Simulation summary

CsAgAsCl6 (C2) (+0.5% uniaxial deformation along [001]) was studied in LDA (remark: doubtful: the average over energy may be far from the value at the Fermi level itself, and can even change the other way), where its electronic density of states near the Fermi level (within about 0.2 eV) equals 0.576 states/eV per atom.
Within GGA-PBEsol, GeTe2 (Fdd2) (-1.5% biaxial strain parallel to (001)) is found to have an average volume per atom of 34.6 Å3/atom.